Simulation summary

1. intermetallic TiTaMn4 (P63mc, No. 186): DFT (PBEsol) shear elastic modulus 69 GPa, tensile modulus 191 GPa
2. Ag7Mg7Fe3AlO3F27 (P3, No. 143): r2SCAN meta-GGA net magnetization after relaxing the spin orientations 0.00 T, energy of the FM state above the lowest magnetic order (collinear or noncollinear) 334 meV per magnetic atom
3. tungsten rhenium carbide (WReC2) (R-3m, No. 166): r2SCAN meta-GGA magnetization M 0.00 μ_B/atom
4. Cr2VO5 (Cm): r²SCAN+U calculated bandgap 0.61 eV
5. barium tin nitride (Ba3Sn3N4) (C2, No. 5): r2SCAN meta-GGA magnetization M 0.00 μ_B/atom
6. Li2BiIO5 (P212121): r2SCAN meta-GGA volume 13.6 Å^3/atom
7. Na15CaIn4O9F11 (Pm, No. 6): HSE06 hybrid DFT calculated bandgap 1.91 eV
8. BaCoZnAs2 (I-4m2), double counting: fixed, bands: r2scan, kelvin: 600: r²SCAN+DMFT at 600 K with a fixed double counting spectral weight on magnetic ions normalised to the total at the poorer edge of the DMFT energy gap, assigned 0 if there is no gap or a broad band sets it 0.00 %
9. CoGaTaS5 (P-3m1): r²SCAN+rVV10 formation energy from the elements -0.79 eV per atom
10. gallium germanide (Ga3Ge2) (R-3m, No. 166): r2SCAN meta-GGA volumetric mass density 5.33 g/cm³, decomposition energy (negative if stable) 49 meV/atom, cohesive energy of the solid 3.21 eV per atom, DOS at the Fermi level 0.16 per eV per atom
11. Mg3SnP2Se2 (P4/mmm, No. 123): r²SCAN+rVV10 magnetization M 0.00 μ_B/atom
12. Ca2LuY2Co5C5 (P42/mmc, No. 131): r2SCAN meta-GGA formation energy from the elements -0.20 eV per atom